When In3AlSe6 [R3] (-0.75% biaxial strain in the (0001) plane) is calculated with r2SCAN, the calculated lowest direct bandgap is 0.420 eV.
We ran r2SCAN on Pd4AgGaP [P4/mmm] and found that its ΔHf is -0.45 eV atom⁻¹.
We ran rev-vdW-DF2 on VNO [I41md] and found that its electron effective mass m* is 0.41 m_e.
When La2AsSb [R-3m] is calculated with MS2, the near-Fermi-level density of states (DOS, window half-width ≈ 0.4 eV) is 0.175 states/eV per atom.
When HgPO2I [P21/m] is calculated with LDA, the ΔHf is -1.14 eV atom⁻¹.
We ran PET-OMat-S (machine-learned potential) on CsK2Rb2F5 [C2/m] (-2% uniaxial strain along [001]) and found that its E_strain is 0.872 meV atom⁻¹ and its uniaxial stress (tension positive) is -0.577 GPa.
We ran PBEsol on Sc2RhPd [P4/mmm] and found that its ΔHf is -0.94 eV atom⁻¹.
We ran PBEsol on MgCdO2 [Pmmn] and found that its transverse elastic wave velocity in the polycrystal is 3.380 km/s and its Debye characteristic temperature from elastic data is 501.5 K.
When LiGaF4 [Cmmm] is calculated with PBEsol (remark: without LO-TO splitting), the ω_max(Γ) is 550 cm-1.
When Pt3Rh [Pm-3m] is calculated with PET-OMAD-S (machine-learned potential), the average volume per atom is 14.6 Å^3/atom.
We ran HSE06 on Sr5MgS6 [C2/m] (+2.4% uniaxial strain along [010]) and found that its calculated lowest direct bandgap is 3.958 eV, its E_strain is 3.528 meV atom⁻¹ and its uniaxial stress (tension positive) is 1.813 GPa.
We ran PBEsol+DMFT on nickel monotelluride [Cmcm] and found that its maximum PM-phase persistent d-shell moment is 0.089 Bohr magnetons, its largest unscreened (instantaneous) d-shell local moment is 0.990 Bohr magnetons and its quasi-particle mass in units of the bare band mass is 1.393.